ordered Ta₀.₂₅Nb₀.₇₅W [Pmmm]; DFT-r2SCAN; second-order elastic constant C44: 101 GPa; second-order elastic constant C55: 60.8 GPa; second-order elastic constant C66: 60.5 GPa
Rh₃Pd₂ [R-3m]; DFT-r2SCAN; second-order elastic constant C11: 402 GPa; second-order elastic constant C12: 175 GPa; second-order elastic constant C13: 144 GPa; second-order elastic constant C33: 403 GPa; second-order elastic constant C44: 81.5 GPa; second-order elastic constant C14: -29.1 GPa